Relaxed structures from a DFT study of these cases:
- a 2-atom Sn cluster on 4H-SiC(0001), with one H on each top Si atom
- a single Sn adatom on 4H-SiC(0001), with one H on each top Si atom
- a 3-atom Sn cluster on 4H-SiC(0001), with one H on each top Si atom
- a 4-atom Sn cluster on 4H-SiC(0001), with one H on each top Si atom
- a 5-atom Sn cluster on 4H-SiC(0001), with one H on each top Si atom
- a 6-atom Sn cluster on 4H-SiC(0001), with one H on each top Si atom

They can include metastable forms and reference structures, such as a clean host or a free molecule. Learned potentials proposed many of the starting structures, and made any amorphous part.

A slab (C48H24Si48Sn4), relaxed in PBEsol with the first 36 atoms held:
124
Lattice="10.6518 0 0 -5.3259 9.2248 0 0 0 29.3" pbc="T T F"
H 0 0 2
H 5.326 0 2
H 2.663 1.537 2
H 7.989 1.537 2
H 0 3.075 2
H 5.326 3.075 2
H -2.663 4.612 2
H 2.663 4.612 2
H 0 6.15 2
H 5.326 6.15 2
H -2.663 7.687 2
H 2.663 7.687 2
C 0 0 3.098
C 5.326 0 3.098
C 2.663 1.537 3.098
C 7.989 1.537 3.098
C 0 3.075 3.098
C 5.326 3.075 3.098
C -2.663 4.612 3.098
C 2.663 4.612 3.098
C 0 6.15 3.098
C 5.326 6.15 3.098
C -2.663 7.687 3.098
C 2.663 7.687 3.098
Si 3.551 0 3.729
Si 8.876 0 3.729
Si 0.888 1.537 3.729
Si 6.214 1.537 3.729
Si -1.775 3.075 3.729
Si 3.551 3.075 3.729
Si 0.888 4.612 3.729
Si 6.214 4.612 3.729
Si -1.775 6.15 3.729
Si 3.551 6.15 3.729
Si -4.438 7.687 3.729
Si 0.888 7.687 3.729
C 3.551 0 5.618
C 8.877 0 5.617
C 0.888 1.538 5.618
C 6.214 1.537 5.617
C -1.775 3.075 5.618
C 3.551 3.075 5.618
C 0.888 4.612 5.618
C 6.214 4.612 5.617
C -1.776 6.15 5.617
C 3.551 6.149 5.617
C -4.438 7.687 5.617
C 0.888 7.687 5.617
Si 0.001 0 6.246
Si 5.326 0 6.247
Si 2.663 1.537 6.248
Si 7.989 1.537 6.247
Si 0 3.075 6.248
Si 5.327 3.074 6.247
Si -2.663 4.612 6.247
Si 2.663 4.612 6.246
Si 0 6.15 6.247
Si 5.326 6.149 6.246
Si -2.663 7.688 6.247
Si 2.663 7.687 6.246
C 0.001 0 8.131
C 5.326 0 8.132
C 2.663 1.538 8.134
C 7.99 1.537 8.132
C 0 3.075 8.133
C 5.326 3.074 8.132
C -2.663 4.612 8.132
C 2.663 4.612 8.131
C -0.001 6.149 8.131
C 5.326 6.149 8.13
C -2.663 7.688 8.132
C 2.663 7.687 8.13
Si 1.775 0 8.768
Si 7.101 0 8.765
Si -0.887 1.537 8.768
Si 4.439 1.537 8.768
Si 1.775 3.075 8.768
Si 7.101 3.074 8.768
Si -0.888 4.612 8.768
Si 4.439 4.611 8.764
Si -3.55 6.149 8.766
Si 1.774 6.149 8.764
Si -0.888 7.687 8.768
Si 4.439 7.687 8.762
C 1.775 0 10.663
C 7.102 0 10.657
C -0.887 1.537 10.662
C 4.439 1.537 10.662
C 1.776 3.076 10.664
C 7.101 3.074 10.661
C -0.888 4.612 10.662
C 4.439 4.612 10.657
C -3.551 6.15 10.657
C 1.775 6.149 10.656
C -0.888 7.687 10.661
C 4.439 7.687 10.653
Si 5.327 -0.001 11.279
Si 2.664 1.538 11.281
Si 7.988 1.536 11.279
Si 0 3.076 11.281
Si 5.326 3.075 11.279
Si -2.664 4.613 11.279
Si 2.665 4.615 11.27
Si 0 6.15 11.279
Si 5.326 6.15 11.272
Si -2.663 7.686 11.279
Si 2.663 7.687 11.269
Si 5.325 9.222 11.272
H 2.661 1.539 12.784
H 7.99 1.529 12.783
H 0.002 3.073 12.785
H 5.322 3.084 12.783
H 2.67 4.623 12.785
H 7.984 4.618 12.782
H 5.326 6.15 12.778
H 0.011 6.15 12.783
H -2.67 7.684 12.783
H 2.663 7.687 12.776
H 0.008 9.223 12.782
H 5.32 9.216 12.786
Sn 2.796 4.805 15.57
Sn 5.252 6.204 15.633
Sn 2.653 7.633 15.584
Sn 5.115 9.025 15.622

A slab (C48H24Si48Sn4), relaxed in rev-vdW-DF2 with the first 36 atoms held:
124
Lattice="10.6518 0 0 -5.3259 9.2248 0 0 0 29.3" pbc="T T F"
H 0 0 2
H 5.326 0 2
H 2.663 1.537 2
H 7.989 1.537 2
H 0 3.075 2
H 5.326 3.075 2
H -2.663 4.612 2
H 2.663 4.612 2
H 0 6.15 2
H 5.326 6.15 2
H -2.663 7.687 2
H 2.663 7.687 2
C 0 0 3.098
C 5.326 0 3.098
C 2.663 1.537 3.098
C 7.989 1.537 3.098
C 0 3.075 3.098
C 5.326 3.075 3.098
C -2.663 4.612 3.098
C 2.663 4.612 3.098
C 0 6.15 3.098
C 5.326 6.15 3.098
C -2.663 7.687 3.098
C 2.663 7.687 3.098
Si 3.551 0 3.729
Si 8.876 0 3.729
Si 0.888 1.537 3.729
Si 6.214 1.537 3.729
Si -1.775 3.075 3.729
Si 3.551 3.075 3.729
Si 0.888 4.612 3.729
Si 6.214 4.612 3.729
Si -1.775 6.15 3.729
Si 3.551 6.15 3.729
Si -4.438 7.687 3.729
Si 0.888 7.687 3.729
C 3.551 0 5.624
C 8.877 0 5.624
C 0.888 1.538 5.624
C 6.214 1.537 5.624
C -1.775 3.075 5.624
C 3.551 3.074 5.624
C 0.888 4.612 5.624
C 6.214 4.612 5.624
C -1.775 6.15 5.624
C 3.551 6.15 5.624
C -4.438 7.688 5.624
C 0.887 7.687 5.624
Si 0.001 0.001 6.259
Si 5.326 0 6.26
Si 2.663 1.537 6.261
Si 7.989 1.538 6.26
Si 0 3.075 6.261
Si 5.327 3.074 6.26
Si -2.663 4.612 6.26
Si 2.663 4.612 6.259
Si 0 6.15 6.26
Si 5.327 6.149 6.258
Si -2.663 7.687 6.26
Si 2.663 7.687 6.259
C 0.001 0.001 8.149
C 5.327 3.074 8.15
C 2.663 4.612 8.149
C -0.001 6.15 8.15
C 5.327 6.149 8.148
C 2.662 7.688 8.148
C 5.325 0 8.15
C 2.663 1.537 8.152
C 7.989 1.538 8.15
C 0.001 3.075 8.151
C -2.662 4.612 8.15
C -2.662 7.688 8.15
Si 1.776 -0.001 8.792
Si 7.101 0.001 8.79
Si -0.888 1.538 8.792
Si 4.439 1.537 8.793
Si 1.776 3.075 8.792
Si 7.102 3.075 8.793
Si -0.887 4.612 8.793
Si 4.439 4.611 8.787
Si -3.549 6.15 8.79
Si 1.775 6.149 8.787
Si -0.887 7.687 8.793
Si 4.439 7.687 8.784
C 1.776 0 10.692
C 7.1 0.001 10.688
C -0.888 1.538 10.692
C 4.438 1.537 10.693
C 1.776 3.075 10.693
C 7.101 3.075 10.692
C -0.887 4.612 10.693
C 4.439 4.611 10.686
C -3.548 6.15 10.688
C 1.774 6.15 10.686
C -0.887 7.687 10.692
C 4.438 7.687 10.681
Si 5.327 0 11.319
Si 2.664 1.537 11.32
Si 7.988 1.537 11.318
Si 0 3.075 11.319
Si 5.326 3.075 11.318
Si -2.663 4.613 11.318
Si 2.665 4.615 11.305
Si 0 6.15 11.318
Si 5.327 6.15 11.304
Si -2.663 7.686 11.318
Si 2.663 7.688 11.305
Si 5.325 9.223 11.307
H 2.661 1.538 12.82
H 7.989 1.532 12.819
H 0.002 3.074 12.82
H 5.322 3.082 12.818
H -2.666 4.616 12.819
H 2.668 4.621 12.814
H 0.008 6.15 12.818
H 5.326 6.15 12.805
H -2.667 7.685 12.819
H 2.663 7.687 12.805
H 0.005 9.224 12.819
H 5.321 9.217 12.815
Sn 2.788 4.78 15.676
Sn 5.276 6.192 15.712
Sn 2.643 7.641 15.68
Sn 5.136 9.047 15.714

A slab (C48H24Si48Sn4), relaxed in PBEsol with the first 36 atoms held:
124
Lattice="10.6518 0 0 -5.3259 9.2248 0 0 0 29.3" pbc="T T F"
H 0 0 2
H 5.326 0 2
H 2.663 1.537 2
H 7.989 1.537 2
H 0 3.075 2
H 5.326 3.075 2
H -2.663 4.612 2
H 2.663 4.612 2
H 0 6.15 2
H 5.326 6.15 2
H -2.663 7.687 2
H 2.663 7.687 2
C 0 0 3.098
C 5.326 0 3.098
C 2.663 1.537 3.098
C 7.989 1.537 3.098
C 0 3.075 3.098
C 5.326 3.075 3.098
C -2.663 4.612 3.098
C 2.663 4.612 3.098
C 0 6.15 3.098
C 5.326 6.15 3.098
C -2.663 7.687 3.098
C 2.663 7.687 3.098
Si 3.551 0 3.729
Si 8.876 0 3.729
Si 0.888 1.537 3.729
Si 6.214 1.537 3.729
Si -1.775 3.075 3.729
Si 3.551 3.075 3.729
Si 0.888 4.612 3.729
Si 6.214 4.612 3.729
Si -1.775 6.15 3.729
Si 3.551 6.15 3.729
Si -4.438 7.687 3.729
Si 0.888 7.687 3.729
C 3.551 0 5.617
C 8.877 0 5.617
C 0.888 1.537 5.617
C 6.214 1.537 5.617
C -1.775 3.075 5.617
C 3.551 3.075 5.617
C 0.888 4.612 5.617
C 6.214 4.612 5.617
C -1.775 6.15 5.617
C 3.551 6.15 5.617
C -4.438 7.687 5.617
C 0.888 7.687 5.617
Si 0 0 6.247
Si 5.326 0 6.247
Si 2.663 1.537 6.247
Si 7.989 1.538 6.247
Si 0 3.075 6.247
Si 5.326 3.075 6.247
Si -2.663 4.612 6.247
Si 2.663 4.612 6.247
Si 0 6.15 6.247
Si 5.326 6.15 6.247
Si -2.663 7.687 6.247
Si 2.663 7.687 6.247
C 0 0 8.132
C 5.326 0 8.132
C 2.663 1.537 8.132
C 7.989 1.538 8.131
C 0 3.075 8.131
C 5.326 3.075 8.132
C -2.663 4.612 8.131
C 2.663 4.612 8.132
C 5.326 6.15 8.132
C 0 6.15 8.132
C -2.663 7.687 8.132
C 2.663 7.687 8.132
Si 1.775 0 8.768
Si 7.101 0 8.766
Si -0.887 1.538 8.767
Si 4.438 1.538 8.768
Si 1.776 3.075 8.767
Si 7.101 3.075 8.767
Si -0.888 4.612 8.767
Si 4.438 4.612 8.768
Si -3.55 6.15 8.767
Si 1.776 6.15 8.767
Si -0.887 7.688 8.767
Si 4.439 7.687 8.767
C 1.775 0 10.661
C 7.101 0 10.659
C -0.887 1.538 10.66
C 4.438 1.538 10.661
C 1.776 3.075 10.659
C 7.101 3.075 10.66
C -0.888 4.613 10.659
C 4.439 4.612 10.661
C -3.55 6.149 10.661
C 1.775 6.15 10.66
C -0.887 7.688 10.661
C 4.438 7.687 10.66
Si 0 0 11.277
Si 5.326 0 11.277
Si 2.662 1.538 11.279
Si 7.989 1.537 11.275
Si 0.001 3.076 11.278
Si 5.326 3.075 11.279
Si -2.662 4.612 11.277
Si 2.663 4.612 11.277
Si 0 6.149 11.277
Si 5.326 6.15 11.277
Si -2.663 7.687 11.277
Si 2.663 7.688 11.275
H -0.002 0.005 12.784
H 5.331 0.002 12.782
H 2.658 1.538 12.783
H 7.986 1.535 12.783
H 0 3.073 12.783
H 5.33 3.073 12.783
H -2.661 4.609 12.781
H 2.662 4.611 12.781
H -0.001 6.148 12.78
H 5.325 6.152 12.781
H -2.663 7.688 12.781
H 2.662 7.69 12.779
Sn -0.217 1.529 15.645
Sn 7.628 1.633 15.915
Sn 1.22 0.389 17.789
Sn 9.065 0.498 18.074

A slab (C48H24Si48Sn4), relaxed in rev-vdW-DF2 with the first 36 atoms held:
124
Lattice="10.6518 0 0 -5.3259 9.2248 0 0 0 29.3" pbc="T T F"
H 0 0 2
H 5.326 0 2
H 2.663 1.537 2
H 7.989 1.537 2
H 0 3.075 2
H 5.326 3.075 2
H -2.663 4.612 2
H 2.663 4.612 2
H 0 6.15 2
H 5.326 6.15 2
H -2.663 7.687 2
H 2.663 7.687 2
C 0 0 3.098
C 5.326 0 3.098
C 2.663 1.537 3.098
C 7.989 1.537 3.098
C 0 3.075 3.098
C 5.326 3.075 3.098
C -2.663 4.612 3.098
C 2.663 4.612 3.098
C 0 6.15 3.098
C 5.326 6.15 3.098
C -2.663 7.687 3.098
C 2.663 7.687 3.098
Si 3.551 0 3.729
Si 8.876 0 3.729
Si 0.888 1.537 3.729
Si 6.214 1.537 3.729
Si -1.775 3.075 3.729
Si 3.551 3.075 3.729
Si 0.888 4.612 3.729
Si 6.214 4.612 3.729
Si -1.775 6.15 3.729
Si 3.551 6.15 3.729
Si -4.438 7.687 3.729
Si 0.888 7.687 3.729
C 3.55 0 5.624
C 8.876 0 5.624
C 0.888 1.538 5.624
C 6.213 1.538 5.624
C -1.775 3.075 5.624
C 3.551 3.075 5.624
C 0.888 4.613 5.624
C 6.214 4.612 5.624
C 3.551 6.15 5.624
C -1.775 6.15 5.624
C -4.438 7.687 5.624
C 0.887 7.687 5.624
Si 0 0 6.258
Si 5.325 0 6.259
Si 2.663 1.538 6.26
Si 7.989 1.538 6.259
Si 0 3.076 6.259
Si 5.326 3.075 6.26
Si -2.663 4.613 6.26
Si 2.663 4.612 6.26
Si 0 6.15 6.26
Si 5.326 6.149 6.259
Si -2.663 7.687 6.26
Si 2.663 7.687 6.259
C 0.001 0.001 8.148
C 5.324 0 8.149
C 7.988 1.538 8.149
C 0.001 3.076 8.149
C 5.327 6.149 8.149
C 2.663 7.687 8.149
C 2.663 1.538 8.15
C 5.325 3.075 8.151
C -2.663 4.613 8.151
C 2.664 4.612 8.15
C 0 6.15 8.15
C -2.663 7.687 8.15
Si 1.776 0 8.79
Si 7.1 0 8.786
Si -0.887 1.539 8.786
Si 4.438 1.538 8.792
Si 1.776 3.075 8.792
Si 7.1 3.076 8.79
Si -0.888 4.613 8.791
Si 4.438 4.613 8.792
Si 1.775 6.149 8.79
Si -3.551 6.15 8.792
Si -0.888 7.687 8.792
Si 4.439 7.687 8.786
C 1.776 0.001 10.688
C 7.099 -0.001 10.686
C -0.887 1.539 10.685
C 4.437 1.539 10.691
C 1.776 3.075 10.692
C 7.1 3.075 10.691
C -0.887 4.612 10.692
C 4.439 4.615 10.691
C 1.775 6.149 10.688
C -3.552 6.151 10.692
C -0.889 7.688 10.692
C 4.439 7.686 10.684
Si 0 0 11.307
Si 5.324 0.001 11.315
Si 2.663 1.538 11.319
Si 7.989 1.536 11.297
Si 0.001 3.075 11.316
Si 5.324 3.076 11.317
Si -2.663 4.613 11.316
Si 2.663 4.613 11.315
Si 0.001 6.151 11.317
Si 5.326 6.151 11.317
Si -2.665 7.689 11.317
Si 2.664 7.686 11.306
H 5.329 0.002 12.816
H 10.649 -0.001 12.807
H 2.661 1.535 12.819
H 7.99 1.531 12.81
H -0.002 3.069 12.817
H 5.327 3.077 12.818
H 2.665 4.616 12.816
H 7.987 4.609 12.818
H 0.004 6.15 12.818
H 5.323 6.157 12.82
H -2.668 7.689 12.818
H 2.663 7.685 12.809
Sn 7.554 1.486 15.431
Sn 2.757 7.904 15.729
Sn -0.357 0.717 15.768
Sn 5.485 7.153 16.09

A slab (C48H24Si48Sn5), relaxed in r2SCAN+rVV10 with the first 36 atoms held:
125
Lattice="10.6518 0 0 -5.3259 9.2248 0 0 0 29.3" pbc="T T F"
H 0 0 2
H 5.326 0 2
H 2.663 1.537 2
H 7.989 1.537 2
H 0 3.075 2
H 5.326 3.075 2
H -2.663 4.612 2
H 2.663 4.612 2
H 0 6.15 2
H 5.326 6.15 2
H -2.663 7.687 2
H 2.663 7.687 2
C 0 0 3.098
C 5.326 0 3.098
C 2.663 1.537 3.098
C 7.989 1.537 3.098
C 0 3.075 3.098
C 5.326 3.075 3.098
C -2.663 4.612 3.098
C 2.663 4.612 3.098
C 0 6.15 3.098
C 5.326 6.15 3.098
C -2.663 7.687 3.098
C 2.663 7.687 3.098
Si 3.551 0 3.729
Si 8.876 0 3.729
Si 0.888 1.537 3.729
Si 6.214 1.537 3.729
Si -1.775 3.075 3.729
Si 3.551 3.075 3.729
Si 0.888 4.612 3.729
Si 6.214 4.612 3.729
Si -1.775 6.15 3.729
Si 3.551 6.15 3.729
Si -4.438 7.687 3.729
Si 0.888 7.687 3.729
C 3.55 0 5.617
C 0.888 1.537 5.616
C 6.213 1.536 5.617
C -1.775 3.074 5.617
C 3.551 3.075 5.617
C 0.888 4.612 5.617
C 6.214 4.611 5.617
C -1.776 6.149 5.617
C 3.551 6.149 5.617
C -4.438 7.687 5.617
C 0.888 7.687 5.617
C 3.551 9.224 5.617
Si 2.662 1.536 6.245
Si 7.988 1.536 6.245
Si 0 3.074 6.245
Si 5.325 3.073 6.245
Si 2.662 4.611 6.245
Si 7.989 4.611 6.245
Si -0.001 6.149 6.245
Si 5.326 6.148 6.245
Si -2.663 7.686 6.245
Si 2.662 7.686 6.245
Si -5.326 9.224 6.245
Si -0.001 9.223 6.245
C 2.662 1.536 8.128
C 7.988 1.534 8.128
C -0.001 3.073 8.128
C 5.325 3.073 8.128
C 2.663 4.611 8.128
C 7.988 4.61 8.128
C -0.001 6.149 8.129
C 5.325 6.148 8.128
C -2.664 7.686 8.129
C 2.662 7.685 8.128
C -0.001 9.222 8.129
C 5.325 9.223 8.128
Si 4.437 1.534 8.762
Si 9.763 1.535 8.762
Si 1.775 3.073 8.762
Si 7.1 3.072 8.762
Si -0.889 4.61 8.762
Si 4.437 4.61 8.763
Si 1.774 6.147 8.764
Si 7.1 6.147 8.762
Si -0.889 7.685 8.764
Si 4.437 7.685 8.762
Si -3.552 9.223 8.764
Si 1.774 9.221 8.763
C 4.437 1.535 10.654
C 9.764 1.536 10.654
C 1.776 3.073 10.652
C 7.1 3.073 10.653
C -0.888 4.61 10.652
C 4.438 4.611 10.655
C 1.775 6.148 10.658
C 7.1 6.148 10.654
C -0.889 7.686 10.658
C 4.437 7.687 10.653
C -3.551 9.223 10.657
C 1.774 9.222 10.654
Si 5.326 0 11.271
Si 2.663 1.538 11.271
Si 7.988 1.536 11.27
Si 0.002 3.074 11.269
Si 5.326 3.074 11.27
Si 2.663 4.61 11.271
Si 7.989 4.611 11.268
Si -0.001 6.147 11.27
Si 5.324 6.15 11.271
Si -2.665 7.685 11.271
Si 2.664 7.687 11.271
Si 5.325 9.224 11.272
H 5.328 0.002 12.763
H 2.663 1.54 12.763
H 7.983 1.535 12.761
H 0.007 3.077 12.758
H 5.326 3.07 12.761
H -2.659 4.613 12.76
H 2.663 4.608 12.763
H -0.005 6.141 12.763
H 5.322 6.157 12.76
H -2.667 7.679 12.764
H 2.666 7.689 12.763
H 5.323 9.222 12.764
Sn -1.09 4.064 15.914
Sn 4.699 4.486 15.936
Sn 7.2 5.612 15.885
Sn 9.533 1.322 15.984
Sn 6.99 2.716 16.077

A slab (C48H24Si48Sn5), relaxed in r2SCAN+rVV10 with the first 36 atoms held:
125
Lattice="10.6518 0 0 -5.3259 9.2248 0 0 0 29.3" pbc="T T F"
H 0 0 2
H 5.326 0 2
H 2.663 1.537 2
H 7.989 1.537 2
H 0 3.075 2
H 5.326 3.075 2
H -2.663 4.612 2
H 2.663 4.612 2
H 0 6.15 2
H 5.326 6.15 2
H -2.663 7.687 2
H 2.663 7.687 2
C 0 0 3.098
C 5.326 0 3.098
C 2.663 1.537 3.098
C 7.989 1.537 3.098
C 0 3.075 3.098
C 5.326 3.075 3.098
C -2.663 4.612 3.098
C 2.663 4.612 3.098
C 0 6.15 3.098
C 5.326 6.15 3.098
C -2.663 7.687 3.098
C 2.663 7.687 3.098
Si 3.551 0 3.729
Si 8.876 0 3.729
Si 0.888 1.537 3.729
Si 6.214 1.537 3.729
Si -1.775 3.075 3.729
Si 3.551 3.075 3.729
Si 0.888 4.612 3.729
Si 6.214 4.612 3.729
Si -1.775 6.15 3.729
Si 3.551 6.15 3.729
Si -4.438 7.687 3.729
Si 0.888 7.687 3.729
C 3.551 0 5.617
C 8.876 0 5.617
C 0.888 1.537 5.617
C 6.214 1.537 5.617
C -1.775 3.075 5.617
C 3.551 3.075 5.617
C 0.888 4.612 5.617
C 6.214 4.612 5.617
C -1.775 6.15 5.617
C 3.55 6.15 5.617
C -4.438 7.687 5.617
C 0.887 7.687 5.617
Si 0 0 6.245
Si 5.326 0 6.245
Si 2.663 1.537 6.245
Si 7.989 1.538 6.245
Si 0.001 3.075 6.245
Si 5.326 3.075 6.245
Si -2.663 4.612 6.245
Si 2.664 4.612 6.245
Si 0 6.149 6.245
Si 5.326 6.149 6.245
Si -2.663 7.687 6.245
Si 2.663 7.687 6.245
C 0 -0.001 8.128
C 5.326 0 8.128
C 2.664 1.537 8.129
C 7.989 1.538 8.129
C 0.001 3.075 8.129
C 5.326 3.075 8.129
C -2.662 4.612 8.129
C 2.663 4.612 8.129
C 0 6.15 8.129
C 5.326 6.149 8.128
C -2.663 7.687 8.128
C 2.662 7.687 8.128
Si 1.776 -0.001 8.763
Si 7.101 0 8.764
Si -0.888 1.537 8.762
Si 4.439 1.538 8.764
Si 1.776 3.075 8.763
Si 7.101 3.075 8.764
Si -0.887 4.613 8.764
Si 4.439 4.612 8.764
Si -3.551 6.15 8.764
Si 1.776 6.15 8.764
Si -0.888 7.688 8.762
Si 4.437 7.686 8.761
C 1.776 -0.001 10.655
C 7.101 -0.001 10.656
C -0.888 1.537 10.654
C 4.438 1.537 10.658
C 1.776 3.075 10.656
C 7.101 3.075 10.655
C -0.887 4.613 10.659
C 4.439 4.612 10.657
C -3.551 6.149 10.655
C 1.776 6.15 10.655
C -0.889 7.689 10.652
C 4.437 7.685 10.65
Si 2.663 1.536 11.271
Si 7.988 1.537 11.273
Si 0 3.073 11.262
Si 5.327 3.075 11.274
Si 2.664 4.614 11.274
Si 7.987 4.612 11.274
Si 0 6.154 11.27
Si 5.326 6.151 11.273
Si -2.663 7.686 11.273
Si 2.664 7.687 11.273
Si 0 9.224 11.274
Si 5.324 9.221 11.266
H 2.657 1.539 12.764
H 7.989 1.537 12.764
H 0.007 3.069 12.766
H 5.329 3.074 12.766
H 2.66 4.611 12.764
H 7.987 4.611 12.766
H -0.001 6.164 12.759
H 5.327 6.155 12.764
H -2.661 7.687 12.764
H 2.667 7.688 12.764
H -0.002 9.222 12.764
H 5.32 9.217 12.756
Sn 0.056 4.164 15.233
Sn 1.251 0.437 15.572
Sn 9.365 1.399 15.907
Sn 8.137 3.759 16.48
Sn 1.147 2.683 17.377

A slab (C48H24Si48Sn5, net moment 2 μB), relaxed in r2SCAN+rVV10 with the first 36 atoms held:
125
Lattice="10.6518 0 0 -5.3259 9.2248 0 0 0 29.3" pbc="T T F"
H 0 0 2
H 5.326 0 2
H 2.663 1.537 2
H 7.989 1.537 2
H 0 3.075 2
H 5.326 3.075 2
H -2.663 4.612 2
H 2.663 4.612 2
H 0 6.15 2
H 5.326 6.15 2
H -2.663 7.687 2
H 2.663 7.687 2
C 0 0 3.098
C 5.326 0 3.098
C 2.663 1.537 3.098
C 7.989 1.537 3.098
C 0 3.075 3.098
C 5.326 3.075 3.098
C -2.663 4.612 3.098
C 2.663 4.612 3.098
C 0 6.15 3.098
C 5.326 6.15 3.098
C -2.663 7.687 3.098
C 2.663 7.687 3.098
Si 3.551 0 3.729
Si 8.876 0 3.729
Si 0.888 1.537 3.729
Si 6.214 1.537 3.729
Si -1.775 3.075 3.729
Si 3.551 3.075 3.729
Si 0.888 4.612 3.729
Si 6.214 4.612 3.729
Si -1.775 6.15 3.729
Si 3.551 6.15 3.729
Si -4.438 7.687 3.729
Si 0.888 7.687 3.729
C 3.551 -0.001 5.617
C 8.877 0 5.617
C 0.888 1.537 5.617
C 6.214 1.537 5.617
C -1.775 3.075 5.617
C 3.551 3.075 5.617
C 0.888 4.612 5.617
C 6.214 4.612 5.617
C -1.775 6.15 5.617
C 3.551 6.15 5.617
C -4.438 7.687 5.617
C 0.888 7.687 5.617
Si 0 0 6.246
Si 5.327 -0.001 6.246
Si 2.663 1.537 6.244
Si 7.989 1.537 6.246
Si 0 3.075 6.245
Si 5.327 3.075 6.245
Si -2.663 4.612 6.245
Si 2.664 4.613 6.244
Si 0 6.15 6.245
Si 5.327 6.15 6.246
Si -2.663 7.687 6.246
Si 2.664 7.688 6.246
C 0 -0.001 8.129
C 5.327 -0.001 8.129
C 2.664 1.536 8.127
C 7.989 1.537 8.13
C -0.001 3.074 8.128
C 5.327 3.075 8.128
C -2.663 4.612 8.129
C 2.664 4.613 8.127
C 0 6.15 8.128
C 5.327 6.15 8.129
C -2.663 7.687 8.13
C 2.664 7.688 8.129
Si 7.102 0 8.766
Si -0.888 1.536 8.763
Si 4.439 1.536 8.761
Si 1.776 3.075 8.757
Si 7.102 3.075 8.764
Si -0.888 4.612 8.762
Si 4.439 4.613 8.761
Si -3.55 6.15 8.766
Si 1.776 6.15 8.762
Si -0.887 7.687 8.765
Si 4.439 7.687 8.766
Si -3.551 9.224 8.763
C 1.776 3.075 10.648
C 7.101 0 10.659
C -0.888 1.536 10.656
C 4.439 1.537 10.654
C 7.102 3.075 10.657
C -0.888 4.612 10.654
C 4.439 4.613 10.652
C -3.55 6.149 10.659
C 1.776 6.15 10.652
C -0.887 7.687 10.657
C 4.439 7.687 10.659
C -3.551 9.223 10.655
Si 0.001 0 11.276
Si 5.326 0 11.276
Si 2.663 1.538 11.26
Si 7.989 1.538 11.277
Si 0.002 3.074 11.26
Si 5.325 3.076 11.268
Si -2.662 4.612 11.277
Si 2.664 4.613 11.265
Si 0.002 6.149 11.269
Si 5.326 6.149 11.276
Si -2.662 7.686 11.276
Si 2.663 7.686 11.277
H 0.005 0.008 12.767
H 5.321 0.005 12.768
H 2.659 1.54 12.756
H 7.991 1.542 12.768
H 0.006 3.074 12.756
H 5.321 3.078 12.761
H -2.657 4.608 12.768
H 2.663 4.614 12.756
H 0.005 6.146 12.762
H 5.323 6.142 12.767
H -2.66 7.689 12.768
H 2.659 7.679 12.768
Sn 0.038 2.823 15.54
Sn 2.614 1.391 15.579
Sn 5.027 2.943 15.796
Sn 2.571 4.353 15.844
Sn 0.073 5.684 15.857

A slab (C48H24Si48Sn5), relaxed in r2SCAN+rVV10 with the first 36 atoms held:
125
Lattice="10.6518 0 0 -5.3259 9.2248 0 0 0 29.3" pbc="T T F"
H 0 0 2
H 5.326 0 2
H 2.663 1.537 2
H 7.989 1.537 2
H 0 3.075 2
H 5.326 3.075 2
H -2.663 4.612 2
H 2.663 4.612 2
H 0 6.15 2
H 5.326 6.15 2
H -2.663 7.687 2
H 2.663 7.687 2
C 0 0 3.098
C 5.326 0 3.098
C 2.663 1.537 3.098
C 7.989 1.537 3.098
C 0 3.075 3.098
C 5.326 3.075 3.098
C -2.663 4.612 3.098
C 2.663 4.612 3.098
C 0 6.15 3.098
C 5.326 6.15 3.098
C -2.663 7.687 3.098
C 2.663 7.687 3.098
Si 3.551 0 3.729
Si 8.876 0 3.729
Si 0.888 1.537 3.729
Si 6.214 1.537 3.729
Si -1.775 3.075 3.729
Si 3.551 3.075 3.729
Si 0.888 4.612 3.729
Si 6.214 4.612 3.729
Si -1.775 6.15 3.729
Si 3.551 6.15 3.729
Si -4.438 7.687 3.729
Si 0.888 7.687 3.729
C 3.551 0 5.617
C 8.876 0 5.617
C 0.888 1.537 5.617
C 6.213 1.537 5.617
C -1.776 3.074 5.617
C 3.551 3.075 5.617
C 0.888 4.612 5.617
C 6.213 4.612 5.617
C -1.776 6.149 5.617
C 3.551 6.15 5.617
C -4.438 7.687 5.617
C 0.887 7.687 5.617
Si 2.662 1.536 6.245
Si 7.988 1.536 6.245
Si -0.001 3.074 6.244
Si 5.325 3.074 6.245
Si 2.663 4.611 6.245
Si 7.988 4.611 6.245
Si 0 6.149 6.245
Si 5.325 6.148 6.245
Si -2.663 7.686 6.245
Si 2.662 7.686 6.245
Si -0.001 9.223 6.245
Si 5.325 9.223 6.245
C 2.662 1.536 8.129
C 7.987 1.535 8.129
C -0.001 3.073 8.128
C 5.325 3.073 8.129
C 2.662 4.611 8.129
C 7.987 4.61 8.129
C -0.001 6.148 8.129
C 5.325 6.148 8.129
C -2.664 7.685 8.129
C 2.661 7.685 8.129
C -0.001 9.223 8.129
C 5.325 9.222 8.129
Si 4.438 1.535 8.763
Si 9.762 1.535 8.761
Si 1.774 3.073 8.761
Si 7.099 3.072 8.763
Si -0.89 4.61 8.762
Si 4.437 4.61 8.765
Si 1.774 6.147 8.764
Si 7.1 6.147 8.764
Si -0.89 7.685 8.764
Si 4.436 7.684 8.763
Si -3.552 9.222 8.763
Si 1.774 9.222 8.765
C 4.439 1.536 10.655
C 9.762 1.535 10.654
C 1.776 3.074 10.653
C 7.1 3.073 10.655
C -0.89 4.612 10.656
C 4.437 4.611 10.658
C 1.774 6.148 10.657
C 7.099 6.149 10.656
C -0.889 7.686 10.657
C 4.436 7.685 10.655
C -3.552 9.223 10.656
C 1.774 9.223 10.658
Si 2.663 1.537 11.267
Si 7.988 1.537 11.274
Si 0 3.073 11.261
Si 5.326 3.074 11.274
Si 2.662 4.612 11.275
Si 7.986 4.612 11.271
Si -0.001 6.15 11.272
Si 5.325 6.149 11.274
Si -2.664 7.687 11.274
Si 2.663 7.686 11.274
Si -0.001 9.224 11.274
Si 5.324 9.223 11.268
H 5.323 0 12.765
H 2.662 1.542 12.761
H 7.992 1.54 12.765
H 0.006 3.07 12.758
H 5.326 3.071 12.765
H 2.654 4.606 12.767
H 7.985 4.61 12.762
H -0.001 6.147 12.764
H 5.325 6.152 12.766
H -2.665 7.687 12.766
H 2.665 7.687 12.766
H 5.32 9.223 12.761
Sn -0.627 3.992 15.387
Sn 1.331 0.832 15.482
Sn 9.362 1.423 16.3
Sn 1.722 3.301 16.76
Sn -0.05 2.262 18.677
